When scandium indium oxide (Sc3InO) (Pm-3m, no. 221) is calculated with SevenNet-0 (machine-learned potential), the G_Hill is 40.55 GPa, the E_Hill is 106.6 GPa, the C11 is 171.9 GPa, the C12 is 58.02 GPa, the C44 is 32.21 GPa and the Poisson's ratio (Hill) is 0.315.